[HSE] HfO2 [Pca21], Zr on Hf's site next to a vacancy of O, charge +1, spin 1/2, on the O site with 3 Hf at a mean 2.10 Å, about C1 symmetry, nucleus: O with 3 Hf at 2.05 to 2.14 Å, 3.2 Å from the atom with the most spin (remark: the electron may be partly the host's own): smallest-magnitude principal value of the ¹⁷O hyperfine tensor = -8.43 MHz, principal component of A(¹⁷O) with the second-largest magnitude = -8.58 MHz, oxygen-17 hyperfine interaction tensor eigenvalue farthest from zero = -20.0 MHz, core contribution to the ¹⁷O Fermi contact term = 2.84 MHz